Computed values

Task: estimate the GGA-PBEsol result for Ba5Bi3 (space group P6_3/mcm) (+1% uniaxial deformation along [1-100]) (remark: doubtful).
Answer: density of states within about 0.4 eV of the Fermi level 0.450 states/eV per atom